{"formula": "MnV₂S₄", "sg": "#43", "xc": "r²SCAN+rVV10", "volumetric mass density [g/cc]": 4.01, "cohesive energy (E_coh) [eV/atom]": 4.82, "DOS(EF) [per eV per atom]": 0.425}
{"formula": "Fr2PdBr4", "sg": "P42/mnm", "xc": "r²SCAN+rVV10", "magnetization M [μ_B/atom]": 0.0}